DFT results

| compound | system | theory | remark | H–Cl distance between the reacting atoms in the transition state [Å] | Hf–O distance between the reacting atoms in the transition state [Å] | O–H distance between the reacting atoms in the transition state [Å] | Hf–Cl distance between the reacting atoms in the transition state [Å] |
|---|---|---|---|---|---|---|---|
| OH-terminated amorphous HfO2 (6.7 OH nm⁻²) | reaction O-H* + HfCl4 → O-HfCl3* + HCl at a full inhibitor layer of phenylphosphonic acid (bound by PhPO3H2 + OH* → PC6H5O3* + H* + H2O; 3.3 per nm²), 1.19 nm² surface unit cell | r2SCAN+rVV10 | an unconfirmed saddle; one patch of a glass that a learned potential made | 1.44 | 2.25 | 1.42 | 3.59 |